Calculated properties

Task: estimate the HSE06 at r²SCAN's lattice result for the (H_i + P_Si) complex in zircon-type HfSiO4 (Cs geometry, charge q = 0).
Answer: bond length r(P–H) in the defect centre 1.387 Å

Q: What does r²SCAN give for a Ga atom (bonded to 4 O; to 5 O without the defect; 2.25 Å from the defect) at an O vacancy holding one H (charge +1; as H on metal; the missing O was bonded to 2 In and 2 Ga; nearest metals Ga at 2.0 Å, In at 2.1 Å, Ga at 2.3 Å, In at 2.7 Å and Ga at 3.3 Å) in amorphous In-Ga oxide (In:Ga = 3:1) (remark: such values missed their lab check; a learned potential made the glass)?
A: The ⁷¹Ga QCC (C_Q) is 35.6 MHz and the η (EFG) is 0.76.

Q: What does ωB97X-D3(BJ) give for the gas-phase addition WO2Cl2 + HCHO → W(HCOO)(OH)Cl2?
A: The q_Hirshfeld(W) in the product is 0.58 e and the q_Hirshfeld(C) in the product is 0.21 e.

Task: estimate the CCSD(T)//ωB97M-V result for the gas-phase reaction SbI3 + NH3 → SbI2(NH2) + HI (remark: not checked against measurements; the saddle lies below the separated products; the barrier from the reactants' complex may be much higher).
Answer: HTS − ΣH(separated reactants) at 298 K, one step 69.8 kJ/mol

Q: What does r²SCAN give for β-Ga2O3 (space group C2/m) doped with 1.6×10²¹ cm⁻³ H (2.78% substitution on the O sublattice) (neutral dopants periodically arranged on Cs sites adjoining 3 Ga (including 1 tetrahedral), undoped lattice constants from r2SCAN, SOC omitted) (remark: not checked against measurements; another form is close in energy, and other methods may prefer it)?
A: The cell volume times rms matrix element of the dopant potential between conduction states separated by 0.67 Å⁻¹ and lying 1.21 eV from the band edge is 160 eV Å³.

Q: What does r²SCAN+rVV10 give for Cl substituting for Ti at the coincidence interface of C54 TiSi2(001) with two sheets of graphene (one solute atom per 0.59 nm², matched at 1:4 surface cells, rotated by 0.1°, graphene strained by -2.8% and -3.4%, with a the shortest axis and c the longest) (remark: the same calculation in r2SCAN missed its lab check; an idealized interface, with no sites tried inside the graphene; a lower, rearranged form isn't counted)?
A: The effect of solute on work of separation, per solute atom, Rice-Wang (positive = cohesion-enhancing, negative = embrittling), TiSi2-side fracture surface carrying the solute is -1.48 eV and the change in work of separation per unit area, solute on the TiSi2 fracture surface is -0.40 J/m2.

Task: estimate the LAK on r²SCAN geometries result for In2O3 (space group Ia-3) with 6.25% of the In atoms replaced by Ge (1.9×10²¹ cm⁻³) (neutral impurity under periodic boundary conditions, site surrounded by 6 O, site-symmetry group -3, cell held at the undoped r2SCAN lattice, without spin-orbit coupling) (remark: the same calculation in HSE06 missed its lab check; another form is close in energy, and other methods may prefer it).
Answer: theoretical ΔEg on doping (host-like band edges) -0.146 eV

Q: What does harmonic transition-state theory on r²SCAN+rVV10//rev-vdW-DF2 give for the dissociation of adsorbed SiBr3CH3 into adsorbed SiBr3 and CH3 on the Si-terminated (112) surface of tetragonal WSi2 (remark: the same calculation in rev-vdW-DF2 missed its lab check on barriers)?
A: The lg(k_fwd/s⁻¹) at 200 °C is -4.5, the lg(k_fwd/s⁻¹) at 300 °C is -1.4, the lg(k_fwd/s⁻¹) at 400 °C is 0.8, the log10 of the site-normalized backward rate constant in s⁻¹ at unit coverages, 300 °C is -13.9 and the log10 of the probability of reaction per surface impingement from the gas at 300 °C is -13.9.

Q: What does scalar-relativistic r²SCAN give for a pair of neutral W and Tl atoms in vacuum (unrestricted formalism, lowest electronic state obtained)?
A: The twice the total spin projection (2S_z) at 0.45 Å is 1, the twice the total spin projection (2S_z) at 0.5 Å is 1, the twice the total spin projection (2S_z) at 0.6 Å is 1, the twice the total spin projection (2S_z) at 0.7 Å is 1, the twice the total spin projection (2S_z) at 0.8 Å is 1 and the twice the total spin projection (2S_z) at 0.9 Å is 1.

Task: estimate the LDA on r²SCAN+rVV10 geometries result for a shorted capacitor of tetragonal (P4mm) PbTiO3 (001) between V(001) electrodes (16 cation planes thick, ending in TiO2 below and PbO above, bcc V strained to fit the film, abrupt single-domain model, at the top electrode) (remark: the same calculation in r2SCAN+rVV10 missed its lab check; the electrode is strained by up to 7.9%; carriers spilled into the film in r2SCAN+rVV10, so barriers and fields reflect a pinned band edge, not the interface; sensitive to the k-mesh; includes any change in the interface's bonding).
Answer: n-type Schottky barrier for P away from the electrode relative to P toward it -0.02 eV

Q: What does ωB97M-V//ωB97X-D3(BJ) give for the gas-phase dissociation SeH(NH2)⁻ (in loosely held pieces) → Se(NH2) + H⁻ (remark: not checked against measurements)?
A: The energy of dissociation at 0 K is 2.14 eV.

Task: estimate the r²SCAN-D4//PBE0-D3(BJ) result for the gas-phase reaction Si(OMe)4 → SiH(OMe)3 + HCHO (remark: not checked against measurements).
Answer: one-step enthalpy of the transition state relative to the reactants at 298 K 305.2 kJ/mol